Computed values

[GFN1-xTB (tight binding)] monoclinic Ag₂BeBrI₃ (Cm): longitudinal acoustic velocity (polycrystalline average) = 2.406 km/s, speed of sound (shear waves, polycrystal) = 1.174 km/s, θD from the mean sound velocity = 120.9 K
[TASK] tetragonal As₂NaTa (I4̄2d): electron effective mass = 0.74 m_0
[PBEsol] WMoSn (I4/mmm), -0.5% biaxial strain in the (001) plane (remark: without LO-TO splitting): highest Γ-point phonon frequency = 253 cm-1
[PBEsol] monoclinic ordered Cs₁.₅K₀.₅AgP (Pm) (remark: doubtful): average high-frequency dielectric constant = 7.121, n∞ (orientational average) = 2.668
[HISS] Cd6S2Te3Se (P1): calculated minimum direct energy gap = 1.834 eV, harmonic average of the effective mass of holes over crystal directions = 0.333 m_0
[SevenNet-0 (machine-learned potential)] triclinic Ag₂CuO₄Sb (P1) (remark: without LO-TO splitting): highest Γ-point phonon frequency = 641 cm-1
[LDA] trigonal dimolybdenum nitride (P3̄1m), with the lattice vectors of Ta₂N: calculated E_gap = 0.00 eV; vs observed: unstrained Mo2N (phase not stated): band gap 0 eV (a metal, no gap)
[SevenNet-l3i5+D3(BJ) (machine-learned potential)] tetragonal InNaO₄Pb (I4̄) (remark: without LO-TO splitting): highest Γ-point phonon frequency = 607 cm-1